DFT results

a-InGaZnO4 model prepared by cooling at 3 K/ps, O atom (neighbours Zn at 1.97 Å (which has 4 O), In at 2.07 Å (5 O), In at 2.09 Å (5 O); 2.4 Å from the defect) at an O vacancy (charge +1; the missing O was bonded to 2 In, 1 Ga and 1 Zn; nearest metals Ga at 1.5 Å, Zn at 2.0 Å, In at 2.1 Å, In at 2.6 Å and Zn at 3.3 Å) / HSE06 on r2SCAN geometries (remark: not checked against measurements; a learned potential made the glass; this form is never the stable one in HSE06) / ¹⁷O a_iso: -35.9 MHz / ¹⁷O hyperfine principal value (smallest in magnitude): -29.2 MHz / intermediate-magnitude principal component of the oxygen-17 hyperfine interaction: -29.9 MHz / largest-magnitude principal value of the ¹⁷O hyperfine tensor: -48.6 MHz